First-principles data

Compound, System, Theory, C-H bond length within the adsorbate [Å], C-Si bond length within the adsorbate [Å], Longest Si-H bond length within the adsorbate [Å]
"PF3-precovered (1.8 nm⁻²), Si-terminated CoSi2(111) with adsorbed SiH3CH3", 1.12 nm² cell, rev-vdW-DF2, 1.10, 1.88, 1.50